* LiSr3As2H (space group Pnma), at 600 K: DFT-r2SCAN cubic-to-harmonic force ratio in percent at classical thermal displacements 25, 100 × τ_4ph⁻¹/τ_total⁻¹ for heat-carrying modes 16, off-diagonal contribution to lattice thermal conductivity in percent 19
* yttrium sesquisulfide (space group Pnma), at 600 K: DFT-r2SCAN cubic-to-harmonic force ratio in percent at classical thermal displacements 21, 100 × τ_4ph⁻¹/τ_total⁻¹ for heat-carrying modes 10, off-diagonal contribution to lattice thermal conductivity in percent 18
* Ba2LaF6 (space group Immm), at 300 K: DFT-r2SCAN cubic-to-harmonic force ratio in percent at classical thermal displacements 24, 100 × τ_4ph⁻¹/τ_total⁻¹ for heat-carrying modes 8, off-diagonal contribution to lattice thermal conductivity in percent 9
* MgHgTe2 (space group Pmn21), at 300 K: r²SCAN+rVV10 cubic-to-harmonic force ratio in percent at classical thermal displacements 26, 100 × τ_4ph⁻¹/τ_total⁻¹ for heat-carrying modes 38, off-diagonal contribution to lattice thermal conductivity in percent 9
* perovskite potassium trifluorozincate, at 300 K: DFT-r2SCAN cubic-to-harmonic force ratio in percent at classical thermal displacements 23, 100 × τ_4ph⁻¹/τ_total⁻¹ for heat-carrying modes 25, off-diagonal contribution to lattice thermal conductivity in percent 13
* Cu2FeSn3S8 (space group R-3m), at 600 K: DFT-r2SCAN cubic-to-harmonic force ratio in percent at classical thermal displacements 27, 100 × τ_4ph⁻¹/τ_total⁻¹ for heat-carrying modes 19, off-diagonal contribution to lattice thermal conductivity in percent 16
* Cr3Pt (space group Pm-3n), at 300 K: DFT-r2SCAN cubic-to-harmonic force ratio in percent at classical thermal displacements 14, 100 × τ_4ph⁻¹/τ_total⁻¹ for heat-carrying modes 5, off-diagonal contribution to lattice thermal conductivity in percent 2
* Ca2Ti3O8 (space group C2/m), at 300 K: DFT-r2SCAN cubic-to-harmonic force ratio in percent at classical thermal displacements 14, 100 × τ_4ph⁻¹/τ_total⁻¹ for heat-carrying modes 19, off-diagonal contribution to lattice thermal conductivity in percent 25
* gallium tantalate (space group C2/m), at 300 K: DFT-r2SCAN cubic-to-harmonic force ratio in percent at classical thermal displacements 14, 100 × τ_4ph⁻¹/τ_total⁻¹ for heat-carrying modes 10, off-diagonal contribution to lattice thermal conductivity in percent 5
* CaIn2As2 (space group R-3m), at 600 K: r²SCAN+rVV10 cubic-to-harmonic force ratio in percent at classical thermal displacements 29, 100 × τ_4ph⁻¹/τ_total⁻¹ for heat-carrying modes 12, off-diagonal contribution to lattice thermal conductivity in percent 6
* L10 MnIr (space group P4/mmm), at 600 K: DFT-r2SCAN cubic-to-harmonic force ratio in percent at classical thermal displacements 18, 100 × τ_4ph⁻¹/τ_total⁻¹ for heat-carrying modes 10, off-diagonal contribution to lattice thermal conductivity in percent 1
* IrGe4 (space group P3121), at 300 K: DFT-r2SCAN cubic-to-harmonic force ratio in percent at classical thermal displacements 18, 100 × τ_4ph⁻¹/τ_total⁻¹ for heat-carrying modes 5, off-diagonal contribution to lattice thermal conductivity in percent 5
* ordered PbZr0.2Ti0.8O3 (space group Cmm2), at 300 K: DFT-r2SCAN cubic-to-harmonic force ratio in percent at classical thermal displacements 15, 100 × τ_4ph⁻¹/τ_total⁻¹ for heat-carrying modes 15
* CoGa2TiO6 (space group R3), at 600 K: r²SCAN+U cubic-to-harmonic force ratio in percent at classical thermal displacements 21, 100 × τ_4ph⁻¹/τ_total⁻¹ for heat-carrying modes 13, off-diagonal contribution to lattice thermal conductivity in percent 24
* MnAlIrO6 (space group P-31c), at 300 K: r²SCAN+U cubic-to-harmonic force ratio in percent at classical thermal displacements 13, 100 × τ_4ph⁻¹/τ_total⁻¹ for heat-carrying modes 2, off-diagonal contribution to lattice thermal conductivity in percent 4
* Ba5Bi2O10 (space group Cc), at 300 K: DFT-r2SCAN cubic-to-harmonic force ratio in percent at classical thermal displacements 18, 100 × τ_4ph⁻¹/τ_total⁻¹ for heat-carrying modes 19, off-diagonal contribution to lattice thermal conductivity in percent 53
* ZnCoTeO6 (space group P-31c), at 600 K: r²SCAN+U cubic-to-harmonic force ratio in percent at classical thermal displacements 19, 100 × τ_4ph⁻¹/τ_total⁻¹ for heat-carrying modes 13, off-diagonal contribution to lattice thermal conductivity in percent 15
* Ca2Mo3O8 (space group P-1), at 300 K: r²SCAN+U cubic-to-harmonic force ratio in percent at classical thermal displacements 17, 100 × τ_4ph⁻¹/τ_total⁻¹ for heat-carrying modes 3, off-diagonal contribution to lattice thermal conductivity in percent 4
* CaGa2S4 (space group Cccm), at 600 K: DFT-r2SCAN cubic-to-harmonic force ratio in percent at classical thermal displacements 24, 100 × τ_4ph⁻¹/τ_total⁻¹ for heat-carrying modes 15, off-diagonal contribution to lattice thermal conductivity in percent 15
* cobalt(II) carbonate (space group R-3c), at 300 K: r²SCAN+U cubic-to-harmonic force ratio in percent at classical thermal displacements 12, 100 × τ_4ph⁻¹/τ_total⁻¹ for heat-carrying modes 7, off-diagonal contribution to lattice thermal conductivity in percent 3
* Ru2Ge3 (space group Pbcn), at 600 K: DFT-r2SCAN cubic-to-harmonic force ratio in percent at classical thermal displacements 19, 100 × τ_4ph⁻¹/τ_total⁻¹ for heat-carrying modes 12, off-diagonal contribution to lattice thermal conductivity in percent 41
* AgTeO4 (space group P21/c), at 300 K: DFT-r2SCAN cubic-to-harmonic force ratio in percent at classical thermal displacements 15, 100 × τ_4ph⁻¹/τ_total⁻¹ for heat-carrying modes 4, off-diagonal contribution to lattice thermal conductivity in percent 2
* WMo3S8 (space group P-6m2), at 600 K: r²SCAN+rVV10 cubic-to-harmonic force ratio in percent at classical thermal displacements 17, 100 × τ_4ph⁻¹/τ_total⁻¹ for heat-carrying modes 6, off-diagonal contribution to lattice thermal conductivity in percent 0.00
* Sr2CdUO6 (space group P21/c), at 300 K: DFT-r2SCAN cubic-to-harmonic force ratio in percent at classical thermal displacements 15, 100 × τ_4ph⁻¹/τ_total⁻¹ for heat-carrying modes 13, off-diagonal contribution to lattice thermal conductivity in percent 16